Computed values

Compound  Method  Result
TiN on 1.8 nm HfO2 and 0.7 nm SiO2, cap plane with 1 Al and 2 Zr, oxygen plane with 3 vacant, contact plane with 4 vacant  PBEsol  separation work 9.54 J/m2
A-type NiSi₂/Si (Pt first, 1/3 Sb in plane 0, doping 2 × 10²⁰ cm⁻³)  PBE  separation work 2.15 J/m2
TiC on 2.2 nm HfO2 and 0.4 nm SiO2, cap plane with 1 Al, oxygen plane with 3 vacant, contact plane with 4 vacant, second plane with 3 O  PBE  separation work 8.91 J/m2
TaC/HfO₂ (2.5 nm)/SiO₂ (0.5 nm) with 3 N in the oxygen plane and 4 V in the contact plane  PBEsol rigid separation  separation work 6.89 J/m2
type-B CoSi₂/Si interface with 2/3 ML Al in plane 0 and a doping concentration of 3 × 10²⁰ cm⁻³  Ours   (PBE)  separation work 3.20 J/m2; EF depth into the slab bands 0.00 eV; log10 of the n-type specific contact resistance -9.15 Ω cm²; log₁₀ ρc,p -8.85 Ω cm²
Zr₃Si₅ contact to 2.5 × 10²⁰ cm⁻³ doped Si with 1/3 monolayer of In in atomic plane 1  PBE  separation work 2.40 J/m2
NbN/HfO₂ (1.8 nm)/SiO₂ (1 nm) gate stack with 1 Sr in the cap plane, 3 N in the oxygen plane and 2 vacancies in the second plane  PBEsol rigid separation  separation work 5.94 J/m2